PBEsol, with HSE06's band energies gives InSe (indium monoselenide) (R3m, no. 160) a size of the Seebeck coefficient with 10¹⁸ electrons per cm³, by that model of 200 μV/K and an electrons' density-of-states mass on HSE06's bands of 0.12 mₑ.